First-principles data

| Compound | Symmetry | System | Method | Remark | Result |
|---|---|---|---|---|---|
| AlSb3S2Se4 | Cm | - | HSE06 | - | min. optical phonon freq. at Γ (imag. as negative) -62.70 cm^-1 |
| BeCu2SiSe4 | I-42m | - | PBEsol | without LO-TO splitting | highest optical phonon frequency at Γ 510 cm^-1 |
| Mn6Zn2CN | Fm-3m | - | r2SCAN | - | spin polarization P close to the Fermi level -22.72 %; maximum zone-centre phonon frequency ω_max of the modelled cell 670.8 cm^-1; enthalpy of mixing ΔH_mix from the Pm-3m end members Mn3ZnC and Mn3ZnN -3.242 meV per atom |
| LiZnInSe3 | P1 | - | HSE06 | - | maximum zone-centre phonon frequency ω_max of the modelled cell 376.5 cm^-1 |
| Sc2CuPdAl2 | C2/m | - | HSE06 | - | computed band gap 0.0 eV |
| Ba3SrCu2O4Se2 | I4mm | - | SevenNet-0 (machine-learned potential) | - | B0 57 GPa |
| MnCoNiCd | F-43m | - | PET-OMat-S (machine-learned potential) | - | longitudinal acoustic velocity (polycrystalline average) 4.818 km/s; aggregate shear-wave velocity VS 2.388 km/s; θD^el 335.1 K |
| Na2AgAsSe4 | I-4 | - | r2SCAN | - | ρ 4.260 g/cc; average distance from each atom to its closest neighbor 2.554 angstrom; unit cell dimension a 7.460 angstrom; length of lattice vector c 7.630 angstrom; avg. 1NN shell distance (Se site) 2.340 angstrom |
| Mg5SSe3Te | R3m | - | PBEsol | - | formation enthalpy -1.2 eV/atom |
| RbGeSbBr6 | P312 | -1% strain applied along the [0001] axis | DD-PBE0 | - | computed minimum vertical band gap 4.218 eV |
| ordered AlP0.8As0.2 | I-4 | at 1 GPa | r2SCAN | - | volume per atom 21 Å³ per atom |
| PS2 | P21 | - | r2SCAN+D3(BJ) | - | volume per atom 22 Å³ per atom |
| Au2CS3 | P21/m | - | HISS | - | computed minimum vertical band gap 1.482 eV |
| YIn2AlN4 | I-4 | - | r2SCAN | - | electron effective mass 0.27 m₀ |
| TlS3Cl | R3m | - | PBEsol | - | formation enthalpy 0.0 eV/atom |
| RbNa2TeF | P4/mmm | - | WC | - | volume per atom 26 Å³ per atom |
| monoclinic Y2O3 | C2/m | +0.75% strain applied along the [100] axis | r2SCAN | - | elastic strain energy 0.324 meV per atom; axial stress under uniaxial loading (tensile positive) 1.012 GPa |
| LaPtGa | P63/mmc | - | SevenNet-l3i5 (machine-learned potential) | - | Voigt–Reuss–Hill shear modulus 14.71 GPa; modulus of elasticity (Hill average) 41.59 GPa; single-crystal elastic constant C11 144.1 GPa; single-crystal elastic constant C12 120.0 GPa; single-crystal elastic constant C13 67.16 GPa; single-crystal elastic constant C33 64.38 GPa |
| MgSn2Sb2 | Cmc21 | - | HSE06 | - | formation enthalpy 0.0 eV/atom |
| Ca2MgAl3 | R-3m | - | HSE06 | - | volume per atom 23 Å³ per atom |
| InAlPSb | Pmc21 | - | PET-MAD-S 1.6 (machine-learned potential) | - | volume per atom 27 Å³ per atom |
| Sr2AlNbO6 | Fm-3m | biaxial ε∥ = -1%, (001) plane | HSE06 | - | computed minimum vertical band gap 4.578 eV; elastic strain energy 2.804 meV per atom; ⟨σ∥⟩ (tension positive) -3.636 GPa |
| LuTi2TaO8 | I-4m2 | - | PBEsol | without LO-TO splitting | highest optical phonon frequency at Γ 900 cm^-1 |
| ordered Mg0.25Zn0.75S | C2/m | - | r2SCAN | - | volume per atom 17 Å³ per atom |
| IrRhPt10 | I4/mmm | - | PBEsol | - | formation enthalpy 0.0 eV/atom |
| LaInSi2 | P-3m1 | - | HSE12 | - | volume per atom 23 Å³ per atom |
| CoPdAg2In | P3m1 | biaxial ε∥ = +1.6%, (0001) plane | TASK | - | net magnetization 0.4 μB per atom |
| AlIn3P2AsSb | P1 | -1% strain applied along the [010] axis | MACE-MPA-0+D3(BJ) (machine-learned potential) | - | min. optical phonon freq. at Γ (imag. as negative) 59.30 cm^-1 |
| RuSn2 | I4/mcm | - | r2SCAN-L | - | formation enthalpy -0.1 eV/atom |
| TaPt | Pmma | -1% strain applied along the [001] axis | MACE-MPA-0 (machine-learned potential) | - | volume per atom 16 Å³ per atom |
| Na2SnAs2 | P-3m1 | - | PBEsol+SOC | - | volume per atom 24 Å³ per atom |
| Cu2Al7 | P-31m | - | AM05 | doubtful | electronic DOS in a window of about ±0.2 eV centered on the Fermi energy 0.330 states/eV per atom |